First-principles data

ordered Ga₀.₆Al₀.₄Sb(112̄0) (R3m, #160) (6.5 Å film) was studied in PBEsol (remark: doubtful), where its work function equals 4.72 eV. Within PBE, a two-dimensional (2D) nanosheet of CuO (cupric oxide) is found to have a work function of 4.75 eV.